Simulation summary

WRuIrCu (Pmmm) by LDA -> density of states N(E) averaged over approximately E<sub>F</sub> ± 0.2 eV 0.549 states/eV per atom, Fermi-surface average of v<sub>F</sub> 3.818 10⁵ m/s
orthorhombic Sc-Ni-Cu compound ScNiCu (Imma, No. 74) by r²SCAN -> intrinsic resistivity at 300 K 23.2 μΩ·cm
orthorhombic Nb-Pt compound NbPt<sub>2</sub> (Immm, No. 71), [100]–[001] shear strain: +4.5% by PBEsol+DMFT -> calculated electronic band gap 0.00 eV
BaSrMg4 (F-43m) by HSE06 -> density of states N(E) averaged over approximately E<sub>F</sub> ± 0.2 eV 0.847 states/eV per atom